* gaseous AlMe(OAc), name: (acetato)(methyl)aluminium: binary-encounter-Bethe (BEB) theory on G0W0 levels//ωB97X-D3(BJ) (remark: not checked against measurements) total cross section for ionization by electron impact at 50 eV 13.1 Å², total cross section for ionization by electron impact at 70 eV 13.9 Å², total cross section for ionization by electron impact at 100 eV 13.6 Å², total cross section for ionization by electron impact at 200 eV 10.9 Å², total cross section for ionization by electron impact at 500 eV 6.46 Å², total cross section for ionization by electron impact at 1000 eV 3.94 Å²
* gaseous Mo(O)Et, name: ethyloxomolybdenum: binary-encounter-Bethe (BEB) theory on G0W0 levels//ωB97X-D3(BJ) (remark: not checked against measurements) total cross section for ionization by electron impact at 50 eV 12.9 Å², total cross section for ionization by electron impact at 70 eV 13.5 Å², total cross section for ionization by electron impact at 100 eV 13.2 Å², total cross section for ionization by electron impact at 200 eV 10.5 Å², total cross section for ionization by electron impact at 500 eV 6.24 Å², total cross section for ionization by electron impact at 1000 eV 3.79 Å²